Zn/Zr co-doped rocksalt Al0.75Sc0.25N with 8.33% Zn and 8.33% Zr on the cation sites, stress-free, one quasi-random Al28Sc12Zr4Zn4N48 cell | GGA-PBEsol (remark: the same calculation in HSE06 missed its lab check) | theoretical band gap (counting any defect levels) 0.46 eV
Sb/Li co-substituted anatase TiO2 with 3 Sb and 1 Li on the Ti sublattice per 16 f.u., lowest arrangement found, stress-free, space group C2, the ideal anatase cell's axes a ≤ b, single domain at 0 K and fixed strain | r2SCAN+rVV10 with PBEsol's Born charges and ε∞ (remark: this method missed its lab check) | permittivity between fields of ±1 MV/cm (along b) 35.9 | polarization induced by 1 MV/cm (along b, in the stiffer sense) 3.08 μC/cm² | energy density stored at 1 MV/cm (along b, in the stiffer sense) 1.53 J/cm³ | polarization induced by 1 MV/cm (along b, in the softer sense) 3.10 μC/cm² | energy density stored at 1 MV/cm (along b, in the softer sense) 1.55 J/cm³
monoclinic Ga2O3, vacancy-nitrogen pair (Va_O–N_O), on the O site with 4 Ga neighbours at a mean 2.01 Å and the O site with 4 Ga neighbours at a mean 2.01 Å, net spin 1 μB at charge +2 and 0 μB at charge +1, in a metastable form at charge +2 | HISS + one-dimensional multiphonon theory with HSE06 coupling (remark: other routes probably dominate; depends on where the coupling is taken; such values missed their lab check badly, and real capture can be far faster) | direct multiphonon capture cross-section at 300 K (electron capture at charge +2) 2.4e-21 cm²
amorphous ternary oxide containing indium and zinc in a mole ratio of 5 to 1, In atom (bonded to 5 O; 3.49 Å from the defect) at interstitial H (charge -1; as H on metal; nearest metals In at 1.9 Å, In at 1.9 Å, In at 3.2 Å, In at 3.2 Å and In at 3.5 Å) | LAK on r2SCAN geometries (remark: such values missed their lab check, which had only other elements; a learned potential made the glass; usually not the lowest form at this charge; includes a lasting rearrangement of the glass) | quadrupole coupling C_Q of ¹¹⁵In -295 MHz
carbon-doped oxide (SiCOH) with one CH3 for every three Si (amorphous Si30C10O55H30 model), reaction Si-O + HBr → Si-Br + H-O of one molecule with one Si-O bond, at one 1.63 Å bond picked for a low product, with the attacked Si bonded to 3 O and 1 C, and the leaving O to 2 Si at an angle of 151° to the bond | PBE0-D3(BJ) on r2SCAN+rVV10 geometries (remark: barely checked against measurements; the glass is a bond-switching model; probably about 0.2 eV too low, to judge by coupled cluster on molecules) | transition-state energy (relative to the free gas and the empty glass) 0.99 eV | activation barrier (from the molecule's lowest state beside the bond) 0.92 eV
Sr single atom + V_S(top) in free-standing 1T-SnS2 monolayer | rev-vdW-DF2 on r2SCAN+rVV10 geometries (remark: the same calculation in r2SCAN+rVV10 missed its lab check; a lower state that displaces an atom of the sheet isn't counted) | energy relative to an adatom on the pristine sheet (at its deepest site) -0.75 eV
hydroxyl-terminated monoclinic ZrO2 (-111) (terminal OH: 2.3 nm⁻², bridging OH: 2.3 nm⁻², H2O: 2.3 nm⁻²), Hf atom (in C9H24HfN3; bonded to 3 N, and to 3 O of the surface) of the adsorbed product of the step O-H* + Hf(NEtMe)4 → O-Hf(NEtMe)3* + HNEtMe, coverage 0.75 per nm² | r2SCAN ΔSCF on r2SCAN+rVV10 geometries (remark: not checked against measurements; the product may have lower forms; less sure for a transition metal in a compound) | core-level Hf 4f7/2 binding-energy shift (relative to Hf bonded to 4 N in gaseous Hf(NEtMe)4) 0.36 eV | initial-state part of the Hf 4f7/2 shift (relative to Hf bonded to 4 N in gaseous Hf(NEtMe)4) 1.21 eV | final-state (screening) part of the Hf 4f7/2 shift (relative to Hf bonded to 4 N in gaseous Hf(NEtMe)4) -0.85 eV
product complex of the gas-phase protolysis Cu(P(CH3)3)(acac) + HI → Cu(P(CH3)3)I + Hacac, singlet; Hacac: acetylacetone (enol), acac: acetylacetonate | ωB97X-D3(BJ) | entropy at 298 K and 1 bar relative to the separated reactants -143.8 J/(mol K) | O-H distance (additional bond between the two reactants) 1.60 Å | O-H Mayer bond order (additional bond between the two reactants) 0.17 | total Hirshfeld charge on the first reactant's atoms 0.31 e
SiH2Cl adsorbate on tetragonal WSi2(112) (Si termination) precovered with N(CH3)2 at 4.0 nm⁻², 1.24 nm² cell | optB88-vdW//rev-vdW-DF2 (remark: the same calculation in rev-vdW-DF2 missed its lab check on clean surfaces) | formation energy (against SiH4(g), HCl(g) and H2(g)) -1.34 eV | change in adsorption energy from the clean surface (positive if weaker) 0.42 eV
zinc-blende GaAs, tin replacing arsenic (Sn_As), net spin 1 μB at charge 0 and 0 μB at charge -1 | r2SCAN meta-GGA (remark: depends on the cell's size) | mass-weighted displacement ΔQ between the charge states (0/-1) 1.28 amu^½ Å | largest displacement of an atom between the charge states (0/-1) 0.06 Å
interstitial H near the pseudomorphic Al0.25Ga0.75As/GaAs(001) interface, 5.6 Å into the Al0.25Ga0.75As from interface 1, bonded to 1 As + 1 Ga at charge +1, bonded to 1 Al at charge -1, Fermi level at the VBM of GaAs, against H2 molecules | HSE06 hybrid DFT (remark: one site in one model; its depth differs with its charge; not checked against measurements) | formation energy (charge -1) 2.14 eV
Ge(110) with one F bonded to every outermost Ge atom, etch step (*Ge)(*GeF)GeF2 + Br(g) → (*Ge)GeBrF2 + *GeF• (Br• breaking the Ge-Ge chain bond; once the site has reacted with 1 F2), 1.36 nm² cell | HSE06-D3(BJ)//r2SCAN+rVV10 (remark: not checked against measurements; without the halogen atom's spin-orbit coupling) | reaction energy (from the separated reactants to the product) -1.38 eV
amorphous InGaZnO_x (In/Ga/Zn molar ratio 3/1/1), In atom (bonded to 6 O; 3.41 Å from the defect) at an O vacancy holding two H (charge 0; as two H on metals; the missing O was bonded to 3 In and 1 Zn; nearest metals In at 2.1 Å, In at 2.1 Å, Zn at 2.3 Å, In at 2.5 Å and Zn at 2.9 Å) | LAK on r2SCAN geometries (remark: such values missed their lab check, which had only other elements; a learned potential made the glass) | quadrupole coupling C_Q of ¹¹⁵In -131 MHz
α-quartz GeO2 (P3121), Ti on Ge's site, charge +1, spin 1/2, about C1 symmetry, nucleus: O with 1 Ge at 1.76 Å and 1 Ti at 1.76 Å, 2.88 Å from the atom with the most spin | HSE06 hybrid DFT (remark: a lower, rearranged state exists) | net p spin on the atom (in its PAW sphere) 0.025 electrons
otherwise H-covered Si(110), reaction SiHCl3(g) → SiHCl2* + Cl* (dissociative adsorption) at two top atoms that face each other across a trough (bare Si and bare Si), 1.25 nm² cell | RPBE//r2SCAN+rVV10 (remark: r2SCAN+rVV10 missed its lab check on barriers) | activation barrier (from the adsorbed state) 0.47 eV | transition-state energy (relative to the separated reactants) 0.63 eV | reverse barrier 1.94 eV | overall barrier (largest rise from any state to a later one) 0.63 eV
GaN(10-10), with one NH2 on each top Ga and one H on each top N, those unreacted N-H bonds that were held in place (13 per cell) around the step N-H* + SiMe3(NMe2) → N-SiMe3* + HNMe2, 1.0 nm² cell | finite-field PBEsol (remark: not checked against measurements; another conformer than in r2SCAN+rVV10; each bond is taken as a local mode) | summed infrared intensity of their stretches (before the step, field normal to the surface) 64 km/mol